Computed values

| formula | symmetry | theory | result |
|---|---|---|---|
| hexagonal Mg₆AuIn | P-6m2 | r²SCAN | unscreened plasma energy of free electrons 5.61 eV; least unscreened plasma energy over polarisations 5.48 eV; lowest plasmon 11.19 eV; plasmonic quality −ε1/ε2 at 633 nm 1.1; sunlight absorbed by an opaque piece 20 %; daylight through a 10 nm film 17 % |
| cubic EuBe₁₃ | Fm-3c | r²SCAN | unscreened plasma energy of free electrons 2.91 eV; lowest plasmon 16.85 eV; plasmonic quality −ε1/ε2 at 633 nm 0.01; sunlight absorbed by an opaque piece 45 %; daylight through a 10 nm film 28 %; mean interband ε2 from 800 to 2500 nm 34 |
| tetragonal WCrAl₂ | P4mm | r²SCAN | unscreened plasma energy of free electrons 4.08 eV; least unscreened plasma energy over polarisations 2.49 eV; lowest plasmon 19.85 eV; sunlight absorbed by an opaque piece 50 %; daylight through a 10 nm film 17 %; width of hyperbolic range 0.21 eV |
| tetragonal Mg₅Ga₄Bi | P4/mmm | r²SCAN | unscreened plasma energy of free electrons 8.92 eV; least unscreened plasma energy over polarisations 6.89 eV; lowest plasmon 12.86 eV; plasmonic quality −ε1/ε2 at 633 nm 5.3; sunlight absorbed by an opaque piece 13 %; daylight through a 10 nm film 41 % |
| cubic TiCoNiGe | F-43m | r²SCAN | unscreened plasma energy of free electrons 1.42 eV; lowest plasmon 17.25 eV; sunlight absorbed by an opaque piece 49 %; daylight through a 10 nm film 27 %; mean interband ε2 from 800 to 2500 nm 37 |
| monoclinic Au₃SnSb | P2₁/m | r2SCAN+rVV10 | unscreened plasma energy of free electrons 4.23 eV; least unscreened plasma energy over polarisations 3.39 eV; lowest plasmon 11.69 eV; plasmonic quality −ε1/ε2 at 633 nm 0.12; sunlight absorbed by an opaque piece 41 %; daylight through a 10 nm film 23 % |
| hexagonal Ti₁₀Al₃Sb₃ | P-62m | r²SCAN | unscreened plasma energy of free electrons 2.19 eV; least unscreened plasma energy over polarisations 1.82 eV; lowest plasmon 17.31 eV; plasmonic quality −ε1/ε2 at 633 nm 0.19; sunlight absorbed by an opaque piece 45 %; daylight through a 10 nm film 28 % |
| cubic TaRuRhIn | F-43m | r²SCAN | unscreened plasma energy of free electrons 2.66 eV; lowest plasmon 14.72 eV; sunlight absorbed by an opaque piece 50 %; daylight through a 10 nm film 19 %; mean interband ε2 from 800 to 2500 nm 20 |